compound; symmetry; case; experimental value; theory; remark; top zone-centre optical mode [cm^-1]
La4RuAu; Cmmm, #65; -; -; PET-OMat-S (machine-learned potential); without LO-TO splitting; 146
HfIn2Tl; I-4m2, #119; -; -; PET-OMat-S (machine-learned potential); without LO-TO splitting; 133
Pd5Pb; R32, #155; -; -; EAM (force field); without LO-TO splitting; 173
rutile-type ZrO2; P42/mnm; at 2 GPa; ZrO2 (monoclinic, P21/c) at ambient pressure: highest zone-centre phonon 757 cm⁻¹ (highest Raman-active mode, Raman spectroscopy); rigid-ion Morse (force field); without LO-TO splitting; 942
Na4IrO4; C2/m, #12; -; -; r²SCAN; without LO-TO splitting; 755
CaPtSe6; P-1, #2; -; -; PBEsol; without LO-TO splitting; 250
Ba3W2N6; I4/mmm, #139; -; -; r²SCAN; without LO-TO splitting; 872
Al5P2As2Sb; I-4m2, #119; -; -; r²SCAN; without LO-TO splitting; 435
CuSiSO2; Pmc21, #26; under 4 GPa; -; r²SCAN+rVV10; without LO-TO splitting; 975
CsScTe2; R-3m, #166; -; -; r²SCAN; without LO-TO splitting; 232
HfZrSe3Te; P3m1, #156; under biaxial strain of +2% in the (0001) plane; -; rVV10; without LO-TO splitting; 225
BaSrAg4Ge2Si2; Amm2, #38; under biaxial strain of +3% in the (001) plane; -; PBEsol; without LO-TO splitting; 310
MgHfFe4; F-43m, #216; -; -; r²SCAN; without LO-TO splitting; 309
CaMg2S3; P-3m1; -; -; PET-MAD-S 1.6 (machine-learned potential); without LO-TO splitting; 377
In4As3Bi; P-43m, #215; -; -; AM05; without LO-TO splitting; 194
LiTiRuSb; F-43m; -; -; PBEsol; without LO-TO splitting; 415